DFT results

amorphous Ga-Zn-O with Ga:Zn = 1:1, Zn atom (bonded to 4 O; 3.99 Å from the defect) at interstitial H (charge -1; as H on metal; nearest metals Ga at 1.5 Å, Zn at 2.8 Å, Zn at 2.9 Å, Ga at 3.1 Å and Ga at 3.2 Å) by LAK on r2SCAN geometries (remark: such values missed their lab check; a learned potential made the glass; usually not the lowest form at this charge; the sign means little, as η is near 1) -> ⁶⁷Zn quadrupole coupling C_Q (eQV_zz/h) 25.6 MHz